Computed values

LAK on r²SCAN geometries run on a-InGaZnO4 model prepared by cooling at 3 K/ps, O atom (bonded to 2 Ga and 2 Zn; 3.43 Å from the defect) at an O vacancy (charge 0; the missing O was bonded to 2 In and 1 Ga; nearest metals Ga at 1.5 Å, In at 1.8 Å, In at 2.4 Å, Zn at 3.2 Å and Zn at 3.2 Å) (remark: such values missed their lab check; a learned potential made the glass) finished: ¹⁷O quadrupolar coupling constant C_Q = 3.13 MHz